Calculated properties

formula	symmetry	theory	result
Al₅GaN₅P	R3	GGA-PBEsol	hole mass (harmonic mean over directions) 0.750 m_e; shear modulus (Hill average) 91.19 GPa; Young's modulus (Hill average) 231.2 GPa; elastic constant C11 305.1 GPa; elastic constant C12 118.3 GPa
CoF₆Rh	R3̄	PET-OMat-S (machine-learned potential)	volume 13 Å³/atom